Calculations on the surface reaction between RuCl₂(CO)₃* and Si(CH₃)₃* giving RuCl(CO)₃* and SiCl(CH₃)₃* on ruthenium (0001) with r2SCAN+rVV10//rev-vdW-DF2 (remark: this method puts whole depositions too far uphill) yield a reaction energy (each species adsorbed separately) of 0.44 eV.